Q: What does HSE06 give for In₂Ag₂SnSb [P4mm, tetragonal]?
A: The frequency of the lowest Γ-point optical mode (negative values denote imaginary frequencies) is 28.27 cm⁻¹.

Task: estimate the r2SCAN result for LiIn₃As₂Te₂ [P4̄m2, tetragonal] (remark: without LO-TO splitting).
Answer: highest-frequency Γ mode without LO–TO splitting 331 cm⁻¹

Q: What does PBEsol give for NbGaF₆ [R3̄, rhombohedral]?
A: The second-order elastic constant C33 is 5.16 GPa, the second-order elastic constant C44 is 0.69 GPa, the Hill-averaged Poisson ratio is 0.274, the polycrystalline longitudinal elastic wave velocity vl is 1.143 km s⁻¹, the polycrystalline shear wave velocity is 0.638 km s⁻¹ and the ΘD (elastic) is 75.12 K.

Q: What does r2SCAN give for Zr₂MoCu [Fm3̄m, cubic]?
A: The ρ is 7.918 g/cc, the mean distance to the closest neighbouring atom is 2.856 Å, the a-axis lattice constant is 6.595 Å and the average distance from the Cu site to its 8 nearest neighbors is 2.856 Å.

Task: estimate the PBEsol result for CaMgScIn [F-43m].
Answer: frequency of the lowest Γ-point optical mode (negative values denote imaginary frequencies) 125.0 cm⁻¹

Q: What does HSE06 give for rutile-type CaBr₂ [P4₂/mnm, tetragonal]?
A: The calculated Eg (direct) is 5.707 eV.

Q: What does DSH give for ordered Cs₀.₂₅Rb₀.₇₅I₂ [Cm, monoclinic]?
A: The calculated Eg (direct) is 2.131 eV.

Task: estimate the PBEsol+D3(BJ) result for Ca6S5Se [C2/m] (at 8 GPa).
Answer: calculated band-gap energy 1.96 eV

Q: What does HSE06+D3(BJ) give for InGeS₃ [C2/m, monoclinic] (-2% biaxial strain in the (001) plane)?
A: The calculated Eg (direct) is 2.103 eV.

Q: What does r2SCAN give for TaCu₂Al₃ [P4/mmm, tetragonal] (on the lattice of TaCu2Zn3)?
A: The (ρλ)_c is 17.81 10⁻¹⁶ Ω m².

Q: What does MS2 give for ScCo₂In [Fm3̄m, cubic]?
A: The density of states within about 0.2 eV of the Fermi energy is 0.305 states/eV per atom and the average Fermi velocity is 2.411 10⁵ m/s.

Task: estimate the r2SCAN result for CdGaBiSe [R3m].
Answer: average volume per atom 30.4 Å³/atom

Task: estimate the rVV10 result for VMoS4 [Amm2].
Answer: frequency of the lowest Γ-point optical mode (negative values denote imaginary frequencies) 161.2 cm⁻¹

Task: estimate the HSE12 result for PbWO3 [Pm-3m] (remark: without LO-TO splitting).
Answer: highest-frequency Γ mode without LO–TO splitting 588 cm⁻¹

Q: What does r2SCAN give for Hf5TiS6 [P-62m] (remark: without LO-TO splitting)?
A: The highest-frequency Γ mode without LO–TO splitting is 361 cm⁻¹.

Task: estimate the Hartree-Fock result for NaSbSe₂ [R3̄m, rhombohedral] (+1.5% biaxial strain in the (11-20) plane, other dimensions held).
Answer: total energy per atom referenced to zero strain 3.288 meV/atom and half-trace of the in-plane stress tensor (compression negative) 1.222 GPa